Simulation summary

Calculations on sulfur hexafluoride (SF6) (space group C2/m) with r2SCAN+rVV10 shifted to the HSE06 gap yield a refractive index at long wavelengths of 1.40, an electronic permittivity of 1.95, a refractive index at 589 nm of 1.40, a birefringence at long wavelengths of 0.000, a birefringence at 589 nm of 0.000 and a Abbe number of 140.

With DFT (r2SCAN), we obtain for ordered TiGe0.5Si1.5 (space group Pmmn) a colour CIELAB (L*) of 77, a colour CIELAB (a*) of 1, a colour CIELAB (b*) of 1 and a colour CIELAB (C*) of 1.

Calculations on Sc4Ru7Ge6 (space group Im-3m) with DFT (r2SCAN) yield an interband ε2 (0.5 eV) of 48, an interband ε2 (0.75 eV) of 40, an interband ε2 (1 eV) of 32, an interband ε2 (1.25 eV) of 31, an interband ε2 (1.5 eV) of 20 and an interband ε2 (2 eV) of 22.

With DFT (r2SCAN), we obtain for CoAuZn6 (space group P4/mmm) a nearest neighbours (Co–Zn) of 2.64 Å, a nearest neighbours (Zn–Zn) of 2.64 Å and a nearest neighbours (Au–Zn) of 2.66 Å.

With DFT (r2SCAN), we obtain for Y4FeZn (space group C2/c) an energy of formation of -0.03 eV/atom.

With DFT (r2SCAN), we obtain for As2PdSc6Se3 (space group C2/m) a wavelength (dip in reflectance) of 640 nm and a reflectance (dip in reflectance) of 27 %.

With DFT (r2SCAN), we obtain for AlCoV2 (space group I4/mmm) an interband ε2 (3 eV) of 22 and an interband ε2 (5 eV) of 8.9.

With DFT (r2SCAN), we obtain for La3Mn2N3Si2 (space group I4/mmm) an elastic constant (C11) of 167 GPa, an elastic constant (C12) of 84.9 GPa, an elastic constant (C13) of 66.2 GPa, an elastic constant (C33) of 282 GPa, an elastic constant (C44) of 78.9 GPa and an elastic constant (C66) of 77.3 GPa.

Calculations on CdCl4CsRb (space group I4mm) with r2SCAN+rVV10 yield an energy of formation of -1.98 eV/atom.

Calculations on Mg3BiSb (space group P21/m) with r2SCAN+rVV10 yield an elastic constant (C44) of 17.6 GPa, an elastic constant (C55) of 22.4 GPa, an elastic constant (C66) of 16.4 GPa, an elastic constant (C15) of -6.2 GPa, an elastic constant (C25) of -4.9 GPa and an elastic constant (C35) of -11.5 GPa.

Calculations on Al3C4U2 (space group P63/mmc) with DFT (r2SCAN) yield an energy of formation of -0.30 eV/atom.

Calculations on LaPtAgSn2 (space group P4/nmm) with DFT (r2SCAN) yield a mean interband ε2 from 800 to 2500 nm of 20.

Calculations on CsF6NaW (space group P-31c) with hybrid DFT (HSE06) yield a computed band gap of 2.08 eV.

Calculations on RbNaMg2Br6 (space group C2/c) with r2SCAN+rVV10 yield a field gradient Vzz (Rb) of 2.63 ×10²¹ V/m², a field gradient's asymmetry (Rb) of 0.90, a quadrupole coupling size (Rb) of 8.50 MHz, a highest NQR line (Rb) of 4.79 MHz, a field gradient Vzz (Na) of -0.94 ×10²¹ V/m² and a field gradient's asymmetry (Na) of 0.07.

With DFT (r2SCAN), we obtain for BaPdAgAu (space group R3m) a field gradient Vzz (Ba) of -11.1 ×10²¹ V/m², a field gradient's asymmetry (Ba) of 0.00, a quadrupole coupling size (Ba) of 63.4 MHz, a highest NQR line (Ba) of 31.7 MHz, a field gradient Vzz (Pd) of 10.3 ×10²¹ V/m² and a field gradient's asymmetry (Pd) of 0.00.

Calculations on Sc5RuGa2 (space group Pbam) with DFT (r2SCAN) yield a mean Bader basin volume (Sc) of 12.7 Å³, a mean Bader basin volume (Ru) of 34.0 Å³ and a mean Bader basin volume (Ga) of 30.2 Å³.

With DFT (r2SCAN), we obtain for BaCaPtSi3 (space group Fmmm) an elastic constant (C44) of 20.2 GPa, an elastic constant (C55) of 50.8 GPa and an elastic constant (C66) of 32.3 GPa.

Calculations on Al3Zr2 (space group Fdd2) with DFT (r2SCAN) yield an electrons per atom (filled shells, Zr 4d) of 3.2, a band centre from the Fermi level (filled shells, Zr 4d) of -1.48 eV, an electrons per atom (filled shells, Al 3p) of 2.2 and a band centre from the Fermi level (filled shells, Al 3p) of -2.78 eV.

Calculations on CoGaPt2 (space group I4/mmm) with DFT (r2SCAN) yield an interband ε2 (3 eV) of 18 and an interband ε2 (5 eV) of 6.5.

Calculations on Li2CuAs (space group P63/mmc) with DFT (r2SCAN) yield a shear modulus of 41.5 GPa, a Young's modulus of 100 GPa, a Poisson ratio of 0.21, a density of 4.27 g/cm³, a hydrostatic bulk modulus of 53.0 GPa and a universal anisotropy index of 0.83.

Calculations on HfNSnZr (space group P-6m2) with DFT (r2SCAN) yield a states at Fermi level with spin-orbit coupling of 0.40 per eV per atom.

With hybrid DFT (HSE06), we obtain for K2NpTe4Tl (space group P2/m) a computed band gap of 0.00 eV.

With DFT (r2SCAN), we obtain for CaIn5Rh6 (space group Cmmm) a mean Bader basin volume (Ca) of 11.2 Å³, a mean Bader basin volume (Rh) of 18.9 Å³ and a mean Bader basin volume (In) of 15.5 Å³.

With r2SCAN+rVV10, we obtain for CsCuNpTe3 (space group Cmcm) a field gradient Vzz (Cs) of 4.03 ×10²¹ V/m², a field gradient's asymmetry (Cs) of 0.72, a quadrupole coupling size (Cs) of 0.334 MHz, a highest NQR line (Cs) of 0.068 MHz, a field gradient Vzz (Cu) of -0.37 ×10²¹ V/m² and a field gradient's asymmetry (Cu) of 0.11.

Calculations on Au2TiZn3 (space group C2/m) with DFT (r2SCAN) yield a field gradient Vzz (Ti) of -1.30 ×10²¹ V/m², a field gradient's asymmetry (Ti) of 0.96, a quadrupole coupling size (Ti) of 7.79 MHz and a highest NQR line (Ti) of 1.50 MHz.

With r2SCAN+U, we obtain for Cl6KRbU (space group P-31c) a field gradient Vzz (Rb) of 1.20 ×10²¹ V/m², a field gradient's asymmetry (Rb) of 0.00, a quadrupole coupling size (Rb) of 3.86 MHz, a highest NQR line (Rb) of 1.93 MHz, a field gradient Vzz (K) of 0.79 ×10²¹ V/m² and a field gradient's asymmetry (K) of 0.00.

Calculations on Ca2Pd2Sr (space group P4/mbm) with DFT (r2SCAN) yield a mean Bader basin volume (Sr) of 26.7 Å³, a mean Bader basin volume (Ca) of 16.0 Å³ and a mean Bader basin volume (Pd) of 37.5 Å³.

With DFT (r2SCAN), we obtain for Y4Si3S12 (space group P21/c) a nearest neighbours (Si–S) of 2.07 Å and a nearest neighbours (Y–S) of 2.70 Å.

Calculations on Al2Rh (space group Fd-3m) with DFT (r2SCAN) yield an elastic constant (C11) of 246 GPa, an elastic constant (C12) of 89.4 GPa and an elastic constant (C44) of 59.6 GPa.

With DFT (r2SCAN), we obtain for Ca2BiAlO6 (space group P21/c) a quadrupole coupling size (Bi) of 45.8 MHz, a highest NQR line (Bi) of 7.08 MHz, a field gradient Vzz (Al) of -0.181 ×10²¹ V/m², a field gradient's asymmetry (Al) of 0.43, a quadrupole coupling size (Al) of 0.641 MHz and a highest NQR line (Al) of 0.186 MHz.

With DFT (r2SCAN), we obtain for Pd8B2As (space group C2/m) an electrons per atom (filled shells, Pd 4d) of 9.2, a band centre from the Fermi level (filled shells, Pd 4d) of -3.20 eV, an electrons per atom (filled shells, B 2p) of 2.2, a band centre from the Fermi level (filled shells, B 2p) of -4.64 eV, an electrons per atom (filled shells, As 4s) of 1.6 and a band centre from the Fermi level (filled shells, As 4s) of -11.93 eV.

With DFT (r2SCAN), we obtain for Ca4CuP3 (space group P63/mmc) an electrons per atom (filled shells, Cu 3d) of 9.8, a band centre from the valence band top (filled shells, Cu 3d) of -2.52 eV, an electrons per atom (filled shells, P 3p) of 4.9 and a band centre from the valence band top (filled shells, P 3p) of -2.05 eV.